Computed values

At the HSE06 hybrid DFT level, Y2Sb [#129] shows a near-Fermi-level density of states (DOS, window half-width ≈ 0.2 eV) of 0.637 states/eV per atom.